Bi-doped 4H-SiC (P6₃mc, 3.0×10²¹ cm⁻³, 6.25% of C sites substituted), periodic array of neutral dopants, site beside 4 Si (hexagonal), at the undoped r2SCAN lattice, site symmetry 3m | r2SCAN (remark: not checked against measurements; another form is close in energy, and other methods may prefer it) | mean nearest-neighbor distance of Bi: 2.363 Å | shortest nearest-neighbor distance of Bi: 2.344 Å | longest nearest-neighbor distance of Bi: 2.369 Å | displacement of Bi from the lattice site: 0.04 Å | magnetic moment per dopant: 0.51 μB | mean nearest-neighbor distance of the replaced atom in the undoped host: 1.886 Å